Within HSE, Li_{Ge} in cristobalite-like GeSe2 (space group I-42d) (remark: this charge state isn't settled) is found to have a nearest-neighbour Li–Se distance, charge state -1 of 2.40 Å, a Δr(Li) from the lattice site, q = -1 of 1.81 Å, a nearest-neighbour Li–Se distance, charge state -3 of 2.47 Å and a Δr(Li) from the lattice site, q = -3 of 0.02 Å.